Computed values

compound, system, method, remark, n_1/n_tot (layers numbered from the bottom) at electron doping n_tot = 0.3×10¹³ cm⁻², n_2/n_tot (layers numbered from the bottom) at electron doping n_tot = 0.3×10¹³ cm⁻², n_1/n_tot (layers numbered from the bottom) at electron doping n_tot = 1×10¹³ cm⁻², n_2/n_tot (layers numbered from the bottom) at electron doping n_tot = 1×10¹³ cm⁻², n_1/n_tot (layers numbered from the bottom) at electron doping n_tot = 3×10¹³ cm⁻², n_2/n_tot (layers numbered from the bottom) at electron doping n_tot = 3×10¹³ cm⁻²
rhombohedral-stacked MoS2 bilayer in the AbA BcB configuration, "stacking listed bottom to top, anions in uppercase, symmetric dual-gate doping, electronic temperature 300 K, fixed atomic positions", LDA, not checked against measurements, 0.62, 0.38, 0.61, 0.39, 0.59, 0.41